Calculated properties

Calculations on gaseous Cr(CO)5(PH3)⁺ (doublet, cation of: pentacarbonyl(phosphine)chromium) with ωB97X-D3(BJ) yield a min. Cr-C distance (centre to ligand) of 1.968 Å, a max. central atom-ligand distance d(Cr-C) of 1.991 Å, a Cr–P distance of 2.394 Å, a smallest C–Cr–C valence angle of 85 °, a largest C–Cr–C bond angle of 178 ° and a smallest angle subtended at chromium by its carbon and phosphorus neighbours of 89 °.